## Nb4Mg2Pb3O18 (#4)
r²SCAN results
magnetic moment: 0.0 μB per atom

## Re2Ni2BiSbO14 (#143)
r²SCAN+U+rVV10 results
maximum local magnetic moment: 1.72 μ_B
magnetization: 0.00 T
lowest energy among non-FM spin configurations, referenced to FM: -2.1 meV per magnetic atom

## Pb4Ta3Ti6C6Sb2 (#12)
r²SCAN results
shear modulus: 35 GPa
modulus of elasticity in tension: 89 GPa

## Ni2Tm2O7 (#227)
r²SCAN+U results
heat of formation: -2.3 eV atom⁻¹